Simulation summary

low-density a-InGaZnO4 model with ρ = 5.53 g·cm⁻³, H atom (neighbours Zn at 1.76 Å (which has 3 O), In at 1.82 Å (4 O); nearest O at 2.58 and 2.67 Å) at an O vacancy holding one H (charge +1; as H on metal; the missing O was bonded to 3 In and 1 Zn; nearest metals In at 1.8 Å, In at 2.5 Å, In at 2.8 Å, In at 2.9 Å and Zn at 3.0 Å)
functional: LAK on r2SCAN geometries
remark: such values missed their lab check, which had only other elements; a learned potential made the glass
²H quadrupole coupling C_Q (eQV_zz/h): 0.068 MHz
η (EFG): 0.26